DFT results

[Co(C4H4NO2)(H2O)5]⁺(aq) (octahedral, quartet, ligand bound by 1 amide N; ligand, in any protonation state: succinimidate) was studied in B3LYP-D4/C-PCM with no outer waters, where its bond length from Co to the ligand's amide N equals 2.119 Å, its shortest Co–Ow bond distance equals 2.121 Å and its longest Co–OH2 bond length equals 2.159 Å.